Simulation summary

| Crystal | Case | Theory | Remark | Smallest-magnitude principal value of the ²⁹Si hyperfine tensor [MHz] | ²⁹Si hyperfine parameter A2 (principal values ordered by magnitude) [MHz] | ²⁹Si A-tensor eigenvalue of greatest magnitude [MHz] |
|---|---|---|---|---|---|---|
| Si | pair made of Pt at a substitutional site and S at a substitutional site, charge +1, spin 1/2, about C1 symmetry, nucleus: Si with 1 Pt at 2.33 Å and 3 Si at 2.34 to 2.41 Å, 2.33 Å from the atom with the most spin | hybrid DFT (HSE06) | the isotropic part lacks core polarization | -28.3 | -30.2 | -51.6 |
| 4H-SiC | Rh interstitial, 4H polytype, charge +2, spin 1/2, about Cs symmetry, nucleus: Si with 4 C at 1.85 to 1.94 Å, 2.65 Å from the atom with the most spin | hybrid DFT (HSE06) | the isotropic part lacks core polarization | -17.2 | -17.5 | -22.1 |